Calculated properties

According to r2SCAN+rVV10, BaCaBi in I4/mmm, No. 139 has a real part of the dielectric constant at a wavelength of 633 nm of 11 and an ε″(633 nm) of 6.8. At the r2SCAN level, YTaSn in P4/nmm, No. 129 shows a real part of the dielectric constant at a wavelength of 633 nm of 4.4 and an ε″(633 nm) of 19. At the r2SCAN level, Ca2PtCu in Amm2 shows a real part of the dielectric constant at a wavelength of 633 nm of -1.8 and an ε″(633 nm) of 13. At the r2SCAN level, Mn5Rh3 in Cmmm, No. 65 shows a real part of the dielectric constant at a wavelength of 633 nm of 4.3 and an ε″(633 nm) of 33. According to r2SCAN, TiW2AlC2 in P63/mmc has a real part of the dielectric constant at a wavelength of 633 nm of 7.9 and an ε″(633 nm) of 19. At the r2SCAN level, Ir2Al9 in P21/c, No. 14 shows a real part of the dielectric constant at a wavelength of 633 nm of 5.4 and an ε″(633 nm) of 26. According to r2SCAN, SrPd5Si3 in Cmcm, No. 63 has a real part of the dielectric constant at a wavelength of 633 nm of -6.0 and an ε″(633 nm) of 16. According to r2SCAN, La3Ni7Ga4 in C2/m, No. 12 has a real part of the dielectric constant at a wavelength of 633 nm of -3.5 and an ε″(633 nm) of 20. According to r2SCAN, YNiRhGa2 in I-4m2, No. 119 has a real part of the dielectric constant at a wavelength of 633 nm of -5.4 and an ε″(633 nm) of 16. At the r2SCAN+U+rVV10 level, TiF in P3m1, No. 156 shows a real part of the dielectric constant at a wavelength of 633 nm of 3.5 and an ε″(633 nm) of 11. At the r2SCAN level, Ba2AgSi3 in Fmmm shows a real part of the dielectric constant at a wavelength of 633 nm of 10 and an ε″(633 nm) of 11. According to r2SCAN, CrMn2ZnN in P4/mmm has a real part of the dielectric constant at a wavelength of 633 nm of 1.6 and an ε″(633 nm) of 19. At the r2SCAN level, Ca2Ga in P-62m, No. 189 shows a real part of the dielectric constant at a wavelength of 633 nm of -13 and an ε″(633 nm) of 11. According to r2SCAN, Y2Zn5Al in Cmcm, No. 63 has a real part of the dielectric constant at a wavelength of 633 nm of -6.2 and an ε″(633 nm) of 15. According to r2SCAN, MgAg3Ga3 in R-3, No. 148 has a real part of the dielectric constant at a wavelength of 633 nm of 3.9 and an ε″(633 nm) of 31. At the r2SCAN level, NaCl-type ScO shows a real part of the dielectric constant at a wavelength of 633 nm of -12 and an ε″(633 nm) of 1.9. At the r2SCAN level, Au2InSn3 in Ibam, No. 72 shows a real part of the dielectric constant at a wavelength of 633 nm of -16 and an ε″(633 nm) of 18. According to r2SCAN, La3Pd2Cu in P4/mmm, No. 123 has a real part of the dielectric constant at a wavelength of 633 nm of 3.5 and an ε″(633 nm) of 16. According to r2SCAN+rVV10, YAuBi2 in I4/mmm has a real part of the dielectric constant at a wavelength of 633 nm of -5.1 and an ε″(633 nm) of 32. According to r2SCAN, Ta2Nb9 in C2/m, No. 12 has a real part of the dielectric constant at a wavelength of 633 nm of -2.0 and an ε″(633 nm) of 15. According to r2SCAN+rVV10, La4Sb2PS in P2/m has a real part of the dielectric constant at a wavelength of 633 nm of 7.7 and an ε″(633 nm) of 7.4. At the r2SCAN level, Nb3Cu3C in Fd-3m, No. 227 shows a real part of the dielectric constant at a wavelength of 633 nm of 1.2 and an ε″(633 nm) of 21. According to r2SCAN, VAs in I41md, No. 109 has a real part of the dielectric constant at a wavelength of 633 nm of 5.7 and an ε″(633 nm) of 21. According to r2SCAN, NbRu2Zn in P4/mmm, No. 123 has a real part of the dielectric constant at a wavelength of 633 nm of 19 and an ε″(633 nm) of 26. At the r2SCAN+U level, BaFeF6 in R-3m, No. 166 shows a real part of the dielectric constant at a wavelength of 633 nm of 3.1 and an ε″(633 nm) of 0.87. At the r2SCAN level, Ru6Ga5Al in Cmmm, No. 65 shows a real part of the dielectric constant at a wavelength of 633 nm of -0.77 and an ε″(633 nm) of 3.8. According to r2SCAN, Ba2SrB18 in P4/mmm, No. 123 has a real part of the dielectric constant at a wavelength of 633 nm of 12 and an ε″(633 nm) of 1.5. According to r2SCAN, PtAu2Sn2Ge2 in C2/m has a real part of the dielectric constant at a wavelength of 633 nm of -14 and an ε″(633 nm) of 25. At the r2SCAN level, La2MgPd3Ga4 in P-4m2, No. 115 shows a real part of the dielectric constant at a wavelength of 633 nm of -7.3 and an ε″(633 nm) of 13. According to r2SCAN+rVV10, CuTa2Se6 in C2/m has a real part of the dielectric constant at a wavelength of 633 nm of 8.6 and an ε″(633 nm) of 12. According to r2SCAN, Sc2Mg2PtCuZn2 in P-4m2, No. 115 has a real part of the dielectric constant at a wavelength of 633 nm of -5.6 and an ε″(633 nm) of 7.3. According to r2SCAN, YSc3Ni8 in P3m1, No. 156 has a real part of the dielectric constant at a wavelength of 633 nm of -4.7 and an ε″(633 nm) of 25.